compound  symmetry  system  method  result  measured
rock-salt mercury(II) oxide  -  initially in the B1 phase  MS-PBEl  electronic density of states near the Fermi level (within about 0.2 eV) 0.400 states/eV per atom; Fermi velocity averaged over the Fermi surface 3.103 10⁵ m/s  -
cubic Au1 Ti3  #221  with the lattice vectors of Ti₃Cu  WC  electronic density of states near the Fermi level (within about 0.2 eV) 1.496 states/eV per atom; Fermi velocity averaged over the Fermi surface 2.039 10⁵ m/s  -
Fe5Si  P-3m1  -  DFT-LDA  electronic density of states near the Fermi level (within about 0.2 eV) 0.842 states/eV per atom; spin polarisation of the electronic states near the Fermi level -19.12 %; maximum site-projected spin moment 2.324 μB  -
CaCoSn2  P4/nmm  at 6 GPa  DFT (PBEsol)  electronic density of states near the Fermi level (within about 0.2 eV) 0.714 states/eV per atom  -
Ti2Mo2C3  R3m  on the lattice of Ti2Cr2C3  DFT (PBEsol)  electronic density of states near the Fermi level (within about 0.2 eV) 0.533 states/eV per atom  -
tetragonal Co4 Fe3 Ni1  #115  P = 12 GPa  MS-PBEl  electronic density of states near the Fermi level (within about 0.2 eV) 0.662 states/eV per atom; spin polarisation of the electronic states near the Fermi level -57.95 %; maximum site-projected spin moment 2.668 μB  -
ScCuO3  R-3c  on the lattice of GdCuO3  r2SCAN meta-GGA  electronic density of states near the Fermi level (within about 0.2 eV) 0.290 states/eV per atom  -
trigonal Cu2 Pd1 Te6  #162  +1.5% (0001) biaxial strain  SCAN  electronic density of states near the Fermi level (within about 0.2 eV) 0.510 states/eV per atom  -
Zn2InSb2  I4/mmm  +1.2% biaxial strain in the (110) plane  vdW-DF3-opt1  electronic density of states near the Fermi level (within about 0.2 eV) 0.340 states/eV per atom; total energy per atom referenced to zero strain 0.028 meV per atom; mean biaxial stress (tension positive) 0.314 GPa  -
hexagonal Ge1 Ni3 Pt1 Si1  #187  with the lattice vectors of CoNi₃SiGe  rSCAN  electronic density of states near the Fermi level (within about 0.2 eV) 0.490 states/eV per atom  -
trigonal Co1 Pt1  #164  with the lattice vectors of CoNi  PBEsol+SOC  electronic density of states near the Fermi level (within about 0.2 eV) 0.662 states/eV per atom; maximum site-projected spin moment 1.629 μB; largest absolute orbital contribution to an atom's magnetic moment 0.053 μB  unstrained Co1 Pt1 (CuAuI type, P4/mmm): ordered moment = 1.6 μB (for Co, ordered)
tetragonal Co8 Fe1  #139  -  r2SCAN meta-GGA  electronic density of states near the Fermi level (within about 0.2 eV) 0.685 states/eV per atom; spin polarisation of the electronic states near the Fermi level -64.28 %; maximum site-projected spin moment 2.812 μB  -
In2AlS4  I-4  on the lattice of In2AlSe4  MS-B86bl  electronic density of states near the Fermi level (within about 0.2 eV) 0.386 states/eV per atom  -
tetragonal Nb1 Si2 Zr2  #127  ε_[110] = -2.4%, uniaxial  r2SCAN meta-GGA  electronic density of states near the Fermi level (within about 0.2 eV) 0.387 states/eV per atom; total energy per atom referenced to zero strain 8.970 meV per atom; axial stress under uniaxial loading (tensile positive) -6.624 GPa  -
tetragonal Al2 Ba1 La1 O6  #123  -  DFT (PBEsol)  electronic density of states near the Fermi level (within about 0.2 eV) 0.743 states/eV per atom  -
rhombohedral C3 Cr1 Hf1 Ta2  #160  with the lattice vectors of HfTa₂NbC₃  BEEF-vdW  electronic density of states near the Fermi level (within about 0.2 eV) 0.572 states/eV per atom; spin polarisation of the electronic states near the Fermi level -4.48 %; maximum site-projected spin moment 2.096 μB  -